Crystal  Space group  System  Functional  Remark  Integrated p spin density inside the atomic PAW sphere [electrons]
wurtzite AlN  P63mc  Mg on Al's site next to a vacancy of Al, charge 0, spin 1, about Cs symmetry, nucleus: N with 3 Al at 1.89 to 1.90 Å, with the most spin  HSE  the ground state is unsure; may be spin-contaminated  0.527
hafnium zirconate (HfZrO4)  Pc  fluorine on the oxygen site neighboring gallium on the hafnium site, polar orthorhombic phase, Hf and Zr in alternate (001) planes, charge +1, spin 1/2, on the O site with 2 Hf and 1 Zr at a mean 2.11 Å, about C1 symmetry, nucleus: O with 1 Ga at 2.02 Å, 1 Zr at 2.37 Å and 1 Hf at 2.40 Å, with the most spin  HSE  a lower, rearranged state exists  0.705
m-hafnium(IV) oxide  -  bismuth on the hafnium site, charge 0, spin 1/2, about C1 symmetry, nucleus: O with 3 Hf at 2.15 to 2.23 Å and 1 Bi at 2.29 Å, 2.29 Å from the atom with the most spin  HSE  this charge is never the stable one  0.075
h-boron nitride  P6_3/mmc  aluminum on the boron site neighboring oxygen on the nitrogen site, at the measured lattice, charge 0, spin 1/2, about Cs symmetry, nucleus: N with 3 B at 1.45 to 1.51 Å and 1 Al at 2.26 Å, 1.51 Å from the atom with the most spin  HSE  -  0.050
theta-aluminum(III) oxide  -  gallium on the aluminum site neighboring a vacant oxygen site, charge -1, spin 1/2, on the Al site with 4 O at a mean 1.77 Å and the O site with 3 Al at a mean 1.79 Å, about C1 symmetry, nucleus: O with 2 Al at 1.80 to 1.84 Å and 1 Ga at 1.91 Å, 4.36 Å from the atom with the most spin  HSE  -  0.028
wurtzite gallium mononitride  P6_3mc  silver on the gallium site, charge 0, spin 1, about Cs symmetry, nucleus: N with 3 Ga at 1.93 to 1.95 Å and 1 Ag at 2.18 Å, with the most spin, mean of 2 alike  HSE  -  0.327
tetragonal hafnium(IV) silicate (HfSiO4)  I4_1/amd  aluminum on the silicon site neighboring titanium on the hafnium site, charge +1, spin 1, about C1 symmetry, nucleus: O with 1 Si at 1.62 Å and 2 Hf at 2.11 to 2.35 Å, 2.71 Å from the atom with the most spin  HSE  -  0.040
monoclinic ZrO2  P21/c  Hf on Zr's site next to Y on Zr's site, charge +1, spin 1, about C1 symmetry, nucleus: O with 2 Zr at 2.01 to 2.14 Å and 1 Y at 2.17 Å, 2.83 Å from the atom with the most spin  HSE  -  0.034